Calculated properties

OFR2 predicts that Nb2WB6 in R-3m (remark: doubtful: the cell and its end members may not have kept one structure) has a ΔE<sub>mix</sub> vs. P6/mmm NbB<sub>2</sub> and P6/mmm WB<sub>2</sub> of -3.978 meV/atom.